Calculated properties

O vacancy with added N near the amorphous Al2O3/amorphous InGaZnO4 interface (a-Al2O3 side of interface 2, d = 0.4 Å) was studied in DFT-HSE06 (remark: one site in one model; includes a wider rearrangement of the stack; a lower state of another sort isn't counted; an unsure charge correction; a lower structure may be missing; not checked against measurements), where its binding energy E_b referenced to an isolated N atom, positive for a bound state, for the Fermi level at the valence band maximum of amorphous InGaZnO4 equals 7.20 eV.
Within HISS, O vacancy with added N near the amorphous HfO2/amorphous InGa3Zn2O8 interface (a-HfO2 side of interface 2, d = 0.1 Å) (remark: one site in one model; the defect moves or rebonds away from this site; a lower structure may be missing; the passivant doesn't stay bonded at the defect; includes a wider rearrangement of the stack; its depth differs with its charge; not checked against measurements) is found to have a binding energy E_b referenced to an isolated N atom, positive for a bound state, for the Fermi level at the valence band maximum of amorphous InGa3Zn2O8 of 8.44 eV.
an oxygen vacancy with N added, close to the interface between Al2O3 and Ga-terminated GaAs(001) (0.1 Å into the amorphous Al2O3 from interface 1, the upper cation-terminated (001) face of GaAs against Al2O3) was studied in HISS (remark: one site in one model; includes a wider rearrangement of the stack; a lower structure may be missing; not checked against measurements), where its energy released on binding a free N atom when E_F lies at the top of the GaAs valence band equals 1.95 eV and its N binding energy relative to the gas-phase atom (positive when bound, E_F midway between the VBM and CBM of GaAs) equals 4.22 eV.